Ba2N (space group No. 166) by WC -> ρλ figure of merit for basal-plane transport 21.24 10⁻¹⁶ Ω m², c-axis resistivity–mean free path product 198.3 10⁻¹⁶ Ω m²
Ti3MoAl2N2 (space group P3m1) by MACE-MPA-0 (machine-learned potential) -> C44 120.9 GPa, VRH Poisson's ratio 0.242, longitudinal sound velocity v_l (polycrystalline) 8.008 km s⁻¹, isotropic aggregate V_S 4.673 km s⁻¹, θ_D from elastic constants 654.4 K
B2 CoGa (space group Pm-3m), on the lattice of CoAl by r2SCAN -> bulk modulus K 214 GPa
B2 RuGa (space group No. 221), (110) plane strained biaxially by -1% by PBEsol -> resistivity ρ at 300 K 10.8 micro-ohm cm
LaCu2 (space group No. 191), at 10 GPa by optB88-vdW (remark: without LO-TO splitting) -> highest Γ-point phonon frequency 225 1/cm
RbLaO2 (space group No. 166), at the lattice parameters of KLaO2 by PBEsol -> avg. NN distance r_NN 2.536 Å, mean Rb-site bond distance (CN = 6) 2.879 Å
BaAu5 (space group No. 191) by PBE -> heat of formation -0.46 eV/atom
NbWCN (space group P3m1) by r2SCAN -> resistivity ρ at 300 K 29.5 micro-ohm cm
SrHgO2 (space group No. 166), (0001) plane strained biaxially by +1.5% by PBEsol -> computed E_g 2.45 eV
NbIr (space group No. 51) by PBEsol+SOC -> D(E) averaged from about 0.2 eV below to about 0.2 eV above E_F 0.953 states/eV per atom, avg. Fermi velocity v_F 4.045 10⁵ m/s
B3 AlSb, (110) plane strained biaxially by +1.5% by PBEsol on HSE06 bands + SOC -> directionally averaged electron mobility at room temperature 298.8 cm²/Vs, average electron mobility in the strained plane at room temperature 336.6 cm²/Vs, out-of-plane component of the electron mobility μ_n under in-plane strain (300 K) 223.3 cm²/Vs, Tr(μ_h)/3 at room temperature 868.7 cm²/Vs, μ_h (strain-plane average, 300 K) 488.5 cm²/Vs, p-type carrier mobility at room temperature, perpendicular to the plane of applied strain 1629 cm²/Vs; vs lab value: unstrained AlSb (ZnS type, F-43m): electron mobility 200 cm²/(V s); unstrained AlSb (zincblende, F-43m): hole mobility 400 cm²/(V s) (300 K)
In2PAs (space group No. 166) by r2SCAN -> cell volume per atom 21.8 Å3/atom